Simulation summary

According to r²SCAN+U, ZrCu₂₈La₃O₄₈ in Fmm2, No. 42 has an incompressibility of 200 GPa.